According to one-shot HSE06 on r²SCAN+rVV10 orbitals and geometries, a free-standing (101) film of 8 cation layers cut from polar orthorhombic (Pca21) HfO2 (polar axis c, with 1 × (O replaced by N on the positive face and O replaced by F on the negative face) per 36 Å² cell) (remark: not checked against measurements; the k-mesh can miss a band edge) has an Eea relative to the bulk conduction-band edge (positively polarised face) of 1.46 eV and an electron affinity from the bulk CBM at the negative polar surface of 2.19 eV.
At the r²SCAN+rVV10 level, a free-standing (-101) film of 8 cation layers cut from monoclinic (P21/c) Hf0.5Zr0.5O2 (Hf and Zr in alternate planes, with 1 NH3 taken up on each face per 35 Å² cell) (remark: not checked against measurements; the lowest empty level may be a vacuum state; sensitive to the arrangement of H; the k-mesh can miss a band edge) shows a mean of the top- and bottom-surface EAs of 0.59 eV and a theoretical bandgap energy (counting any surface states) of 3.82 eV.
According to one-shot HSE06 on r²SCAN+rVV10 orbitals and geometries, a t-ZrO2 (100) slab in vacuum (P42/nmc, 8 cation layers) (ε∥ = +1.5% (biaxial), both faces clean, (hkl) in the 3.6 × 3.6 × 5.2 Å setting) (remark: not checked against measurements; it may have no barrier to the lower form; only metastable; the k-mesh can miss a band edge) has an electron affinity from the bulk CBM, averaged over both surfaces of 1.94 eV.